Co$_{2}$P$_{2}$SSe (P2$_{1}$) by HSEsol → bulk modulus 165 GPa
FrAu2CuS2 (C2/m) by PBEsol → bulk modulus 14 GPa
AsKLiNa (R3m) by PBEsol → bulk modulus 17 GPa
InMn$_{4}$Nb (F$\bar{4}$3m) by HSE12s → bulk modulus 74 GPa
LiCo2Ge (Fm-3m) by LDA → bulk modulus 193 GPa
CdMgSe$_{3}$Zn (P3m1) by MACE-MPA-0 (machine-learned potential) → bulk modulus 46 GPa
LaSc$_{2}$Si$_{6}$ (P6/mmm) by PBEsol → bulk modulus 91 GPa
CaMgSe$_{2}$ (R3m) by PBEsol → bulk modulus 57 GPa